DFT results

With DFT-r2SCAN, we obtain for Al3InP4 (space group P3m1) ([0001], [1-100] shear strain component = +6.75%) a lowest optical phonon at the zone centre (negative if imaginary) of 59.54 cm⁻¹, a mean electronic relative permittivity of 7.866 and a long-wavelength refractive index (mean over directions) of 2.805.
With revM06, we obtain for AgZnPO4 (space group I-4) (+1.6% biaxial strain in the (001) plane, other dimensions held) a calculated smallest direct gap of 6.369 eV, an energy relative to the unstrained cell of 3.505 meV/atom and a mean in-plane stress, positive in tension of 2.636 GPa.
With optB88-vdW, we obtain for BaPtO3 (barium platinate) (space group Cmcm) a calculated band gap of 0.6 eV.
With DFT-r2SCAN, we obtain for AlScN2 (space group C2/m) a calculated smallest direct gap of 2.132 eV.